[TASK] O vacancy with added S near the Al2O3/GaN(0001) interface, a-Al2O3/GaN(0001) Ga-face, interface 1, 0.8 Å into the a-Al2O3 (remark: one site in one model; one charge is only metastable; includes a wider rearrangement of the stack; the same calculation in HSE06 missed its lab check): transition level above valence band of GaN (+2/0) = -0.12 eV
[r2SCAN] an N vacancy near the interface of HfO2 on GaN(0001), 3.5 Å into the GaN from interface 2, the N face, (000-1), of GaN against HfO2, at a site bonded to 4 Ga (remark: one site in one model; a metastable level in HSE06; the same calculation in HSE06 missed its lab check): transition level above valence band of GaN (+3/+2) = 0.26 eV, transition level above valence band of GaN (+2/+1) = 0.19 eV
[HISS] O interstitial defect near the Al2SiO5–GaN(0001) interface, 1.3 Å from interface 2 into the amorphous Al2SiO5, N-polar (000-1) GaN/Al2SiO5, 2 Al + 1 Si neighbours in charge state +2, 3 Al in charge state -2 (remark: one site in one model; includes a wider rearrangement of the stack; the defect moves or rebonds away from this site; its depth differs with its charge; the same calculation in HSE06 missed its lab check): transition level above valence band of GaN (0/-2) = 2.11 eV
[TASK] V_N near the Si3N4/GaN interface on the polar faces of GaN, amorphous Si3N4 on GaN(000-1) (N face), interface no. 2, 2.2 Å from the interface into the Si3N4, site with 3 Si nearest neighbours (remark: one site in one model; a metastable level in HSE06; the glass itself may hold the carrier; its rebonding leaves an atom further out short of a bond; not converged with the cell's size; the same calculation in HSE06 missed its lab check): transition level above valence band of GaN (+2/+1) = 0.77 eV
[r2SCAN] substitutional S on the site of a threefold N with three Ga neighbours, near an interface of SiO2 on polar GaN, 1.1 Å deep in GaN, interface 2, N-face (000-1) GaN/SiO2 (remark: one site in one model; a metastable level in HSE06; the defect moves or rebonds away from this site; the same calculation in HSE06 missed its lab check): transition level above valence band of GaN (+2/+1) = 0.71 eV
[r2SCAN] an N vacancy with added 2 H near the interface of pseudomorphic Al0.25Ga0.75N on GaN(0001), 1.0 Å into the Al0.25Ga0.75N from interface 1, the Ga face, (0001), of GaN against Al0.25Ga0.75N (remark: one site in one model; a metastable level in HSE06; the same calculation in HSE06 missed its lab check): transition level above valence band of GaN (+3/+2) = 1.64 eV